Calculations on tetragonal TiCdCu2S4 [I-42m] with HSE06 yield an effective mass of electrons of 0.82 m_e.

With LDA, we obtain for monoclinic HfNa2Br6 [C2/m] an effective mass of electrons of 1.43 m_e.

With r²SCAN, we obtain for Mg2CdHgS3Se [Pm] an effective mass of electrons of 0.19 m_e.

With GGA-PBEsol, we obtain for rhombohedral Mg2KBO3Br2 [R32] an effective mass of electrons of 0.44 m_e.

Calculations on GaAlB2N4 [Pm] with LAK (remark: doubtful) yield an effective mass of electrons of 0.46 m_e.

Calculations on orthorhombic MgSeO4 [Pmn2_1] with HLE17 yield an effective mass of electrons of 0.69 m_e.

Calculations on tetragonal ordered Mg0.5Cd0.5At2 [I4_1/a] with LDA yield an effective mass of electrons of 0.14 m_e.

With mBJ, we obtain for BaMgO2 [P4/nmm] an effective mass of electrons of 0.60 m_e.

With rVV10, we obtain for rhombohedral Ga2BaH6 [R3m] (remark: doubtful) an effective mass of electrons of 0.48 m_e.

Calculations on Ca2BiSbO6 [C2/m] with HLE17 yield an effective mass of electrons of 0.55 m_e.

With LDA, we obtain for tetragonal Na2Cs2SeIBr [I4mm] an effective mass of electrons of 0.34 m_e.

With GGA-PBEsol, we obtain for In2GaAl2P3Sb2 [Cm] an effective mass of electrons of 0.08 m_e.